Calculated properties

According to r2SCAN+U, rhombohedral MgMnF₆ (R3̄, rhombohedral) has a fully quasiharmonic direction-averaged coefficient of linear thermal expansion at room temperature (r²SCAN+U) of 26.8 10⁻⁶/K, a proportion of the positive part of the thermal expansion coefficient α at room temperature cancelled by phonons with Grüneisen parameter γ < 0, from r2SCAN with a Hubbard U correction of 0.00 %, a lowest linear thermal expansivity α_L in any direction at room temperature computed with r2SCAN+U of 2.8 10⁻⁶/K and a r2SCAN+U linear expansion coefficient α_L along the direction of greatest thermal expansion at room temperature of 34.8 10⁻⁶/K.